Simulation summary

## fluorinated (1̄11) surface of monoclinic ZrO₂ with 18.0 F atoms per nm², surface O atom (bonded to 3 Zr; 1.9 Å below the surface's top heavy atom; one of 3 alike)
r2SCAN+rVV10 results
remark: the surface is metastable, as it has a lower form
distance from O to its nearest bonded Zr neighbour: 1.97 Å
max. O-Zr bond distance: 2.16 Å